First-principles data

α-cristobalite SiO2(101) with 4.9 single silanols per nm², N atom (in C9H16HfN2; bonded to 2 C and Hf) of the adsorbed product of the step O-Hf(C5H5)(NMe2)2* + H → O-Hf(C5H5)(NMe2)(NMeCH2)* + H2 (earlier: HfCp(NMe2)3 binds at O-H and loses NMe2 as HNMe2), coverage 0.61 per nm² by r2SCAN+rVV10 (remark: the product may have lower forms) => shortest N–C bond length 1.36 Å, d<sub>max</sub>(N–C) 1.47 Å, nitrogen–hafnium bond length 2.05 Å, vertical distance above the highest heavy atom of the adsorbate-free surface 2.2 Å